Crystal	Space group	System	Functional	Softest optical mode frequency at q = 0 (negative if unstable) [cm⁻¹]
tetragonal ZrNbCN	P4/mmm	-1% uniaxial strain parallel to [001]	vdW-DF-cx	204.4
hexagonal BaSi2	P6/mmm	-	PBEsol	-73.68
monoclinic ordered Sn0.2Ge0.4Si0.4	Cm	-	GFN1-xTB (tight binding)	36.35
tetragonal Al4SbAs2P	P-42m	-	PET-OMat-S (machine-learned potential)	80.63
α-cristobalite SiO2	P41212	+2.25% shear strain between [110] and [001]	MACE-MPA-0+D3(BJ) (machine-learned potential)	58.25
rhombohedral Mn3FeGe4	R3	-	MACE-MPA-0 (machine-learned potential)	104.7
trigonal AuCuSn2	P-3m1	-	revPBE+D3(BJ)	90.98
TlCdCl3	Pm-3m	-	PET-OMAD-S (machine-learned potential)	-41.35